Simulation summary

formula	symmetry	theory	wavelength (dip in reflectance) [nm]	reflectance (dip in reflectance) [%]
hexagonal LuNiZn<sub>4</sub>	P-6m2	r2SCAN meta-GGA	410	46
rhombohedral Gd2Fe17	R-3m	r2SCAN meta-GGA	430	51
monoclinic PdAuZn<sub>4</sub>	C2/m	r2SCAN meta-GGA	400	51
tetragonal SrY<sub>4</sub>Rh<sub>5</sub>	P4/mmm	r2SCAN meta-GGA	440	35
tetragonal LiGe	I4<sub>1</sub>/a	r2SCAN meta-GGA	420	48
NbCuZn	I4mm	r2SCAN meta-GGA	600	38
orthorhombic Y<sub>6</sub>Ru<sub>5</sub>In	Cmmm	r2SCAN meta-GGA	480	37
monoclinic CuAl	P2<sub>1</sub>/m	r2SCAN meta-GGA	670	62
tetragonal RhGeO<sub>4</sub>	I4<sub>1</sub>md	r2SCAN meta-GGA	440	19
tetragonal HfZrIr<sub>4</sub>Zn<sub>2</sub>	P4/mmm	r2SCAN meta-GGA	490	35
klockmannite CuSe	P63/mmc	r2SCAN meta-GGA	430	14
La2AgBi	P4/mmm	r2SCAN+rVV10	500	40
tetragonal AcCuGa<sub>6</sub>	P4/mmm	r2SCAN meta-GGA	620	58
LaMg2Cu2Sn2	R-3m	r2SCAN meta-GGA	630	40
Mg2HfNbN4	P2/m	r2SCAN meta-GGA	690	8
monoclinic MgIrGa<sub>4</sub>	C2/m	r2SCAN meta-GGA	540	57
Ta5Nb3	P4/mmm	r2SCAN meta-GGA	570	41
Sc5Rh4In	P4/mmm	r2SCAN meta-GGA	400	34
Zr3CoCu2	Cmmm	r2SCAN meta-GGA	430	41
orthorhombic YHfRh	Imma	r2SCAN meta-GGA	400	46
cubic HfTaMoIr	F-43m	r2SCAN meta-GGA	550	52
tetragonal YMg<sub>2</sub>Ni<sub>2</sub>	I4/mmm	r2SCAN meta-GGA	480	59
Y5AgZn4	P4/mmm	r2SCAN meta-GGA	400	43
tetragonal USnTe	P4/nmm	r2SCAN+rVV10	540	34